Simulation summary

formula; space group; method; remark; m_e* [m0]
SnTl2CaSe4; I-42m, no. 121; DFT-HSE06; -; 0.50
TiN2O6F2; P-3, no. 147; r2SCAN+D3(BJ); doubtful; 5.98
WLiRbO4; I-4, no. 82; DFT (LDA); -; 0.70
LaLi2KP2; P-3m1, no. 164; DFT-PBEsol; -; 0.94